DFT results

SnGeSi₆ (space group P4̄2m) by DFT (PBEsol) → formation energy per atom 0.07 eV/atom